Calculations on SrTiO3 perovskite ((111) film at -3% biaxial strain, space group C2/m, pseudocubic axes a ≤ b ≤ c) with r²SCAN+rVV10 (remark: this method missed its lab check; r2SCAN+rVV10 missed a lab check of how strain shifts anatase's soft mode; omits the quantum motion that keeps real SrTiO3 non-polar) yield a soft-mode frequency along the a axis of 95 cm⁻¹, a soft-mode frequency (E ∥ b) of 95 cm⁻¹, a soft-mode frequency along the c axis of 95 cm⁻¹, a Δε_soft/ε_ion along a of 0.57, a relative contribution of the soft mode to the lattice dielectric constant along b of 0.51 and a ratio of the soft-mode dielectric strength to the ionic permittivity along c of 0.51.

Calculations on a stack of SiO2 on Si0.75Ge0.25(110) strained to Si (interface 2) with hybrid DFT (HSE06) (remark: one small model of the interface; this method missed its lab check) yield a valence-band offset between Si0.75Ge0.25 and amorphous SiO2, positive when the Si0.75Ge0.25 VBM is higher of 3.87 eV and a conduction band offset (CBO) of amorphous SiO2 relative to Si0.75Ge0.25, positive if the amorphous SiO2 CBM is higher of 2.71 eV.